DFT results

r²SCAN run on Au5Zn2 [C2/c] finished: minimum interatomic distance = 2.701 angstrom
r²SCAN run on ScNb2O6 [P21/c, no. 14] finished: minimum interatomic distance = 1.922 angstrom
r²SCAN run on In2TeMoO8(010) slab [Cmmm, no. 65], 10.4 Å film (remark: doubtful: the cell's symmetry or starting geometry may have kept it from a lower structure) finished: minimum interatomic distance = 1.859 angstrom
HSE run on KAuCdS2 [P2/c, no. 13] finished: minimum interatomic distance = 2.311 angstrom
r²SCAN run on PtNiSb4 [P2/m] finished: minimum interatomic distance = 2.526 angstrom
HSE run on FeNb2O6 [C2/m, no. 12] finished: minimum interatomic distance = 1.776 angstrom
HSE run on YBiO4 [C2/c, no. 15] finished: minimum interatomic distance = 2.006 angstrom
r²SCAN run on CaYO4 [Cm, no. 8] finished: minimum interatomic distance = 1.360 angstrom
r²SCAN run on LiSbF6(10-10) slab [R-3, no. 148], 4.5 Å film (remark: doubtful) finished: minimum interatomic distance = 1.507 angstrom
HSE run on CsLiPbSe2 [C2/m, no. 12] finished: minimum interatomic distance = 2.594 angstrom
r²SCAN run on Pd5Zn6 [C2/m, no. 12] finished: minimum interatomic distance = 2.566 angstrom
GGA-PBEsol run on Ta3MoN4 [P2/m, no. 10] finished: minimum interatomic distance = 2.200 angstrom
HSE run on NaScGe2O6 pyroxene finished: minimum interatomic distance = 1.717 angstrom
r²SCAN run on Pd8SnSb2 [C2/m, no. 12] finished: minimum interatomic distance = 2.629 angstrom
r²SCAN run on Au2Pd3Sn2 [C2/m] finished: minimum interatomic distance = 2.723 angstrom
r²SCAN run on Ta2W3Si10 [C2/m, no. 12] finished: minimum interatomic distance = 2.605 angstrom
HSE run on AgP3O8 [C2/m, no. 12] finished: minimum interatomic distance = 1.473 angstrom
HSE run on Hf3N4 [C2/m, no. 12] finished: minimum interatomic distance = 2.107 angstrom
r²SCAN run on Na2Cu2CrTe4 [C2/m, no. 12] finished: minimum interatomic distance = 2.600 angstrom
r²SCAN run on WTi2VC4 [C2/m, no. 12] finished: minimum interatomic distance = 2.118 angstrom
HSE run on ordered Cd0.25Zn0.75S0.75Te0.25 [Cm, no. 8] finished: minimum interatomic distance = 2.387 angstrom
r²SCAN run on Zr6C5O [C2/m, no. 12] finished: minimum interatomic distance = 2.293 angstrom
r²SCAN run on W4Mo3 [C2/m, no. 12] finished: minimum interatomic distance = 2.733 angstrom
r²SCAN run on Ti3Se4 [C2/m, no. 12] finished: minimum interatomic distance = 2.521 angstrom